Calculated properties

[PBE+D3(BJ)] MgZnCl4 (space group C2/m): a-axis lattice constant = 11.87 Å, cell length b = 3.584 Å, lattice constant c = 6.199 Å, crystal density = 2.961 g cm⁻³, mean nearest-neighbor separation = 2.478 Å, β angle of the conventional unit cell = 100.0 °